Calculated properties

La-doped polar orthorhombic Hf0.5Zr0.5O2 (Pca2₁) with La on 6.25% of cation sites and charge-compensating vacancies on 1.56% of O sites ((111) film, in-plane biaxial strain +3%, a single quasi-random Hf15Zr15La2O63 configuration, best (lowest) unconstrained path found for reversing P in 32 f.u.) was studied in DFT (r2SCAN) (remark: not checked against measurements), where its polarization reversal barrier equals 38.0 meV per formula unit.